Sn substituting for Ga (site 2 of 4) in Sr3Ga8 [C2/m] (1 in 24) was studied in HISS, where its density of electronic states g(E) within roughly 0.4 eV on either side of the Fermi level equals 0.263 states/eV per atom.

A substitutional P impurity at the S site (P(S)) (next to 2 Mo and 1 Zr) in orthorhombic Mo1 S8 W1 Zr2 [Pmm2] (sublattice concentration 1/16) was studied in rVV10, where its density of electronic states g(E) within roughly 0.4 eV on either side of the Fermi level equals 0.562 states/eV per atom.

Within PBEsol, monoclinic Ag1 Au2 Pd6 [C2/m] is found to have a density of electronic states g(E) within roughly 0.4 eV on either side of the Fermi level of 1.253 states/eV per atom.

The neutral Pt vacancy (V(Pt)) (site 2 of 3) in monoclinic Ca1 Pt7 Si2 Sr2 [C2/m] (supercell of 36 atoms) was studied in PBEsol, where its density of electronic states g(E) within roughly 0.4 eV on either side of the Fermi level equals 0.373 states/eV per atom.